Simulation summary

Q: What does r²SCAN ΔSCF on r²SCAN+rVV10 geometries give for a surface Ir atom (bonded to 9 Ir, and to Br of the adsorbate; 0.1 Å above the adsorbate-free surface's top heavy atom; one of 5 alike) beside reacted SiBr4 (split into Br2Si (on Ir) and 2 × Br (on Ir)) on clean (111) surface of iridium (at a coverage of 0.98/nm²) (remark: its lab check passed, but had no case like this; other products may be lower)?
A: The core-level Ir 4f7/2 binding energy (from the Fermi level, calibrated to one measured line) is 60.48 eV, the core-level Ir 4f7/2 binding-energy shift (relative to the substrate's own line) is -0.33 eV, the initial-state part of the Ir 4f7/2 shift (relative to the substrate's own line) is -0.34 eV and the final-state (screening) part of the Ir 4f7/2 shift (relative to the substrate's own line) is 0.01 eV.